Calculated properties

one N atom replacing one O atom in amorphous In-Ga-Zn oxide (In:Ga:Zn atomic ratio 2:3:1) (where the host O had one 1.98 Å bond to Ga and three bonds to In of 2.14, 2.20 and 2.28 Å) was studied in HSE06 (relaxed in HSE06) (remark: a learned potential made the glass; not checked against measurements, and a related check on crystals missed; one site in one model), where its E_CBM - E(+/0) equals 0.25 eV, its E_CBM - E(0/−) equals 1.49 eV, its E(+/−) - E_VBM equals 1.68 eV, its E(+/0) - E_VBM equals 2.31 eV and its E(0/−) - E_VBM equals 1.06 eV.
Within dielectric-dependent range-separated hybrid r²SCAN, an adatom of Au on free-standing monolayer h-BN (remark: the conduction band edge is a weakly bound state; such values missed their lab check) is found to have an E_CBM - E(+/0) of 6.19 eV and an E_CBM - E(0/−) of 2.83 eV.